First-principles data

Mg<sub>5</sub>Ag<sub>4</sub>Cu intermetallic in P4/mmm was studied in HSE06 (remark: doubtful: it includes the strain energy of another functional's geometry), where its energy of formation equals -0.20 eV per atom.
scandium zinc silicide (Sc<sub>3</sub>Zn<sub>4</sub>Si<sub>2</sub>) in P-62m was studied in MACE-MPA-0 (machine-learned potential), where its energy of formation equals -0.55 eV per atom.